First-principles data

Crystal & System & Method & Remark & Energy of the unreacted molecule adjacent to the bond vs. the isolated molecule and guest-free glass [eV] \\
\hline
a-SiC:H with 42 at.% H (modeled as Si$_{40}$C$_{44}$H$_{60}$) & reaction Si-C + HCl → Si-Cl + H-C of one molecule with one Si-C bond, at one 1.95 Å bond picked as typical, with the attacked Si bonded to 1 H and 3 C, and the leaving C to 4 Si at angles of 108°, 109° and 110° to the bond & PBE0-D3(BJ) on r2SCAN+rVV10 geometries & not checked against measurements; the glass is a bond-switching model & 0.61 \\
amorphous Si$_{52}$N$_{56}$H$_{16}$ (a model of Si-rich SiN:H at 13 at.% H concentration) & reaction Si-H + H2 → Si-H + H2 of one molecule with one Si-H bond, at one 1.46 Å bond picked as typical, with the attacked Si bonded to 1 H, 2 N and 1 Si, and the leaving H to 1 Si & r2SCAN+rVV10 & not checked against measurements; the glass is a bond-switching model & 0.05 \\
Ta$_{2}$O$_{5}$ (amorphous) & reaction Ta-O + CH3OH → Ta-OCH3 + H-O of one molecule with one Ta-O bond, at one 2.03 Å bond picked as typical, with the attacked Ta bonded to 6 O, and the leaving O to 3 Ta at angles of 130° and 135° to the bond & r2SCAN+rVV10 & not checked against measurements; a learned potential made the glass; other bonds change too; the search is unsure in glasses with a metal & 0.32 \\
TiSi$_{2}$O$_{6}$ (amorphous) & reaction Si-O + H2O → Si-OH + H-O of one molecule with one Si-O bond, at one 1.61 Å bond picked as typical, with the attacked Si bonded to 4 O, and the leaving O to 2 Si at an angle of 155° to the bond & r2SCAN on r2SCAN+rVV10 geometries & not checked against measurements; a learned potential made the glass; other bonds change too; the search is unsure in glasses with a metal & -0.39 \\
a-SiCN:H with 21 at.% H (modeled as Si$_{46}$N$_{32}$C$_{26}$H$_{28}$) & reaction Si-C + H2 → Si-H + H-C of one molecule with one Si-C bond, at one 1.9 Å bond picked for a low product, with the attacked Si bonded to 2 N and 2 C, and the leaving C to 3 Si at angles of 110° and 117° to the bond & rev-vdW-DF2 on r2SCAN+rVV10 geometries & not checked against measurements; the glass is a bond-switching model; this glass's gap and easiest reactions may be those of defects & 0.79 \\